Calculated properties

- tetragonal TiNbSrBaO6 in P4/nmm: PBEsol volume 13 Å³/atom
- rhombohedral Al2CS in R3m: PBE computed widest gap near the Fermi level 0.915 eV, computed gap between filled and empty levels 0.915 eV
- trigonal HgPtSi2 in P-3m1: PBEsol density of states within about 0.4 eV of the Fermi level 0.383 states/eV per atom
- NaBiF4 in R-3m, (11-20) surface, 6.0 Å film: HSE06@PBE electron affinity 2.1 eV
- w-BN in P6_3mc, (11-20)-oriented surface, 5.1-Å-thick slab: LDA electron affinity 3.1 eV [expt.: BN (cubic, F-43m): electron affinity -0.3 eV]
- monoclinic ZrHfS4 in P2_1/c, (010)-oriented surface, 12.5-Å-thick slab: PBEsol ionization potential 6.4 eV
- orthorhombic NiPtGeSi in Pmn2_1, (100)-oriented surface, 5.3-Å-thick slab: PBEsol work function 4.6 eV
- tetragonal Cu2Ca3O4Cl2 in I4/mmm: PBEsol (remark: doubtful) density of states within about 0.4 eV of the Fermi level 0.151 states/eV per atom
- hexagonal PdBi in P6_3/mmc: SCAN density of states within about 0.4 eV of the Fermi level 0.472 states/eV per atom
- tetragonal In4CuAg in I422, (100)-oriented surface, 10.3-Å-thick slab: vdW-DF2 (remark: doubtful: it includes the strain energy of another functional's geometry) surface energy 0.3 J/m2
- HfTa4C5 in R-3m: PBEsol lattice constant a 3.162 Å, lattice constant c 38.70 Å
- Sn2GeSi in R3m, (11-20) surface, 8.6 Å film, hydrogen-capped: optB86b-vdW computed smallest direct gap 1.194 eV